Computed values

monoclinic C2Cl3O2Pt2 (Cm), compare: mixture by PBE against the same mixture => E(compound) − E(competing-phase mixture) in DFT-PBE 93 meV atom⁻¹
monoclinic Cr3Rb2S4 (Cm) by r²SCAN => density 3.32 g/cm³, E_compound − E_competing phases -5 meV atom⁻¹, cohesive energy (E_coh) 3.73 eV per atom
orthorhombic BiCaIO2 (Cmcm) by r²SCANh => calculated energy gap 3.9 eV
cubic BLiSi (F-43m) by r²SCAN => shear modulus μ 143 GPa, Young's modulus 308 GPa
cubic antiperovskite BiNSr3 by HSE06 => total magnetic moment per atom 0.0 μ_B/atom
Rb2CuFeF6 (I4/mmm) by HSE06 => bandgap calculated with the HSE06 hybrid functional 1.93 eV
tetragonal AgCs2F6Hg (I4/mmm) by r²SCAN+rVV10 => ΔHf -2.2 eV per atom
tetragonal CdZr3 (I4/mmm) by r²SCAN => average volume per atom 22 Å^3/atom
monoclinic Si3Te12Y5 (P2/m) by HSE06 => calculated energy gap 1.3 eV
rhombohedral BeCm2TiO6 (R3) by r²SCAN => average volume per atom 12 Å^3/atom
monoclinic O4Rb3V (P21) by DD-r²SCANH with spin-orbit coupling => calculated energy gap 7.7 eV
LiAlC (Pnma), compare: mixture by PBEsol against the same mixture => PBEsol energy relative to the mixture of competing phases -27 meV atom⁻¹
hexagonal Bi2Pt (P63/mmc) by r²SCAN => total magnetic moment per atom 0.0 μ_B/atom
tetragonal Au2ORb4 (I4/mmm) by r²SCAN => average volume per atom 37 Å^3/atom
monoclinic Br2Te2Th (C2/m) by rev-vdW-DF2 => density 6.29 g/cm³, E_compound − E_competing phases 22 meV atom⁻¹, electronic DOS g(EF) 0.23 per eV per atom
Ag2GeBr6 (R-3) by HSE06 => calculated Eg (direct) 1.75 eV
PNH2Br3 (P1) by r²SCAN+D4 => calculated energy gap 2.1 eV
orthorhombic Cd7GdPt2 (Pmmm) by r²SCAN (remark: the magnetic order is undecided) => total magnetic moment per atom 0.0 μ_B/atom
CuMn2F6 (P2) by r²SCAN+U => density 4.31 g/cm³, E_compound − E_competing phases 41 meV atom⁻¹
Mg5As2Te2 (P-3m1) by r²SCAN+rVV10 => average volume per atom 23 Å^3/atom
EuSiF6 (R-3m) by the free ion's multiplets => effective magnetic moment of the free f ion at room temperature 7.9 Bohr magnetons
cubic SbZr (P213) by r²SCAN => ΔHf -0.8 eV per atom
Hf3InB (Pm-3m) by r²SCAN => average volume per atom 19 Å^3/atom
half-Heusler PtSbY by r²SCAN => density 9.44 g/cm³, E_compound − E_competing phases -182 meV atom⁻¹, cohesive energy (E_coh) 5.47 eV per atom
La2Pd2In (P4/mbm) by r²SCAN => ΔHf -0.9 eV per atom
CsSrPS4 (P21) by PBE => total magnetic moment per atom 0.0 μ_B/atom
tetragonal F5Pb2Tl (I4/mcm) by HSE06 => calculated Eg (direct) 5.41 eV
tetragonal CaFe2S4 (I422) by r²SCAN => average volume per atom 21 Å^3/atom
cubic MoC (Fm-3m) by PBE => average volume per atom 10 Å^3/atom
tetragonal AuBiLaSb (P4/nmm) by r²SCAN => density 10.07 g/cm³, E_compound − E_competing phases 57 meV atom⁻¹, cohesive energy (E_coh) 3.86 eV per atom, electronic DOS g(EF) 0.20 per eV per atom
triclinic Bi25Cl27O24 (P1) by r²SCAN+rVV10 => average volume per atom 21 Å^3/atom
tetragonal Ac2ClEuO4 (P4/mmm) by r²SCAN+rVV10 => average volume per atom 19 Å^3/atom